Li2TaNbO4 in P-6m2
functional: r²SCAN
CBM effective mass: 3.10 m₀

MnPt2Zn in I4/mmm
functional: r²SCAN
unsigned quadrupole coupling constant (QCC) of Zn: 4.12 MHz
highest ν_NQR(Zn): 1.24 MHz

EuAlB3O7 in Cmme
functional: r²SCAN
E_above_hull: 0.0 meV atom⁻¹
crystal binding energy relative to isolated atoms: 6.62 eV/atom
calculated density: 5.08 g/cm3

BaAlSn in P-6m2
functional: r²SCAN
shear elastic modulus: 28.8 GPa
Young's modulus: 70.2 GPa
Poisson's coefficient ν: 0.22
calculated density: 4.81 g/cm3
bulk modulus of elasticity: 39.9 GPa
universal anisotropy factor AU: 0.15

In3SnBi4 in C2/m
functional: r2SCAN+rVV10
formation energy from the elements: 0.09 eV/atom

La2YAl3 in Cmmm
functional: r²SCAN
La 5d contribution to N(EF) in states per eV per La atom: 0.37
La 4f contribution to N(EF) in states per eV per La atom: 0.073
Y 4d contribution to N(EF) in states per eV per Y atom: 0.33
Al 3p contribution to N(EF) in states per eV per Al atom: 0.17

Mg4In in I4/m
functional: r²SCAN
atomic volume: 22.5 Å^3/atom

Ca3Zn4Ge4 in Immm
functional: r²SCAN
bulk modulus: 64 GPa

Y8AuAs3Te4 in R-3m
functional: r2SCAN+rVV10
D(EF) with spin-orbit interaction: 0.50 per eV per atom

GaAl2Te3 in C2/m
functional: r2SCAN+rVV10
Bader volume averaged over Ga sites: 22.7 Å3
Bader volume averaged over Al sites: 10.4 Å3
Bader volume averaged over Te sites: 46.8 Å3

Ba3LaAu2Ga6 in P6/mmm
functional: r²SCAN
intraband plasma frequency: 3.15 eV
root mean square (RMS) electron velocity on the Fermi surface: 3.80 ×10⁵ m/s
interconnect figure of merit ρλ: 22.4 ×10⁻¹⁶ Ω m²
ωp,min: 2.55 eV
highest plasma frequency ωp in any direction: 3.41 eV
product of resistivity and electron mean free path along the most favourable axis: 22.1 ×10⁻¹⁶ Ω m²

Hf2Pt3Zn in P4mm
functional: r²SCAN
ρλ along the worst axis: 36.0 ×10⁻¹⁶ Ω m²